We ran r2SCAN on Sc4O in Pm-3m and found that its density of states within about 0.4 eV of the Fermi energy is 1.383 states/eV per atom.
When Y8C3N in R-3m is calculated with MACE-MPA-0 (machine-learned potential), the elastic modulus C44 is 10.04 GPa and the polycrystalline Poisson's ratio ν (Hill average) is 0.314.
When ordered Na0.5Li0.5BeAs in P-3m1 is calculated with TPSS (remark: doubtful: it includes the strain energy of another functional's geometry), the formation enthalpy is -0.5 eV/atom.
When double perovskite Ba2LuSbO6 is calculated with LAK, the computed largest gap near E_F is 4.691 eV and the computed electronic gap between occupied and empty levels is 4.691 eV.
When an antimony-for-sulfur substitution (site 3 of 4) in Cd6ZnS4Se3 in R3m (on 1 of 12 sublattice sites) is calculated with AM05 (remark: doubtful: the moment doesn't fit the electron count, so bands are partly filled on this k-mesh), the M_tot per cell is 0.747 μB and the largest on-site spin moment is 0.337 μB.
We ran HSE06 on Mo5Ag in C2/m and found that its density of states within about 0.4 eV of the Fermi energy is 0.464 states/eV per atom.
We ran HSE06 on the (11-20) VHfNbC3 surface in P3m1 (7.8 Å slab) (remark: doubtful: it includes the strain energy of another functional's geometry) and found that its surface energy γ is 3.3 J m⁻².
When a neutral oxygen interstitial in K2H2FeOF5 in C2/c (supercell of 44 atoms) is calculated with HISS, the computed largest gap near E_F is 5.404 eV, the computed electronic gap between occupied and empty levels is 5.404 eV, the M_tot per cell is 20 μB and the largest on-site spin moment is 4.289 μB.
We ran PBEsol on the (1 0 0) Y2IrSi2 surface in P4/mbm (9.7 Å slab) and found that its workfunction is 3.4 eV.
We ran HSE06 on SrPd2In in R-3m and found that its density of states within about 0.2 eV of the Fermi energy is 0.416 states/eV per atom.
When TiOsRuSi in F-43m is calculated with PET-OMAD-S (machine-learned potential), the mixing energy relative to TiRu2Si and TiOs2Si in the Fm-3m structure is -2.635 meV/atom.
When the (0 0 1) Ni6AuZn5 surface in P2/m (6.2 Å slab) is calculated with vdW-DF-cx (remark: doubtful: the cell's symmetry or starting geometry may have kept it from a lower structure), the workfunction is 4.7 eV.